According to r²SCAN+rVV10, the band of the rock of CH2 bonded to C and N (mixed with the rock of CH3 bonded to C; 2 modes per cell) at the reacting site after the step O-H* + O-Hf(NEtMe)3* → (O)2Hf(NEtMe)2* + HNEtMe (earlier: Hf(NEtMe)4 binds at O-H and loses NEtMe as HNEtMe) on amorphous SiO$_{2}$ surface with 4.1 OH groups per nm² (1.5 nm² cell) (remark: such values missed their lab check in r2SCAN+rVV10; one small patch, and a learned potential made the glass; the product may have lower forms) has a harmonic vibrational frequency (intensity-weighted average) of 801 1/cm and a harmonic wavenumber after deuteration (H → D) of 592 1/cm.

At the GGA-PBEsol level, the band of the bend of CH bonded to C and Si (the 3rd highest in wavenumber of 3 such; one mode per cell) at the reacting site after the step C2H2(g) → C2H2* (at the two atoms of one dimer (bare Si and bare Si)) on Si(001)-2×1 with all other surface sites capped by H (2.4 nm² cell) (remark: the product may have lower forms) shows a harmonic wavenumber of 676 1/cm.